tetragonal HfSiS(001)/tetragonal Ta$_{2}$Se(001); r²SCAN+rVV10; ideal work of separation: 0.576 J m-2; minimum distance across the interface d$_{min}$: 3.50 Å; contact potential difference Φ(HfSiS) − Φ(Ta$_{2}$Se): 0.927 eV